Calculations on LuNi4As2 (P42/mnm) with DFT (r2SCAN) yield an average volume per atom of 13.5 A^3/atom. With r2SCANh, we obtain for Ra2LaNbO6 (C2/m) an average volume per atom of 16.6 A^3/atom. Calculations on TiTaN2 (P63/mmc) with DFT (PBE) yield an average volume per atom of 10.2 A^3/atom. With DFT (PBE), we obtain for Ti6CuAl (P-6m2) an average volume per atom of 16.3 A^3/atom. Calculations on Rb2Mn3Se4 (C222) with DFT (r2SCAN) yield an average volume per atom of 27.7 A^3/atom. With DFT (r2SCAN), we obtain for NaCoP (P4/nmm) an average volume per atom of 15.7 A^3/atom. Calculations on rubidium hexafluoridobromate(V) (R-3m) with DFT (r2SCAN) yield an average volume per atom of 16.6 A^3/atom. With DFT (r2SCAN), we obtain for CeIn (Pm-3m) an average volume per atom of 29.3 A^3/atom.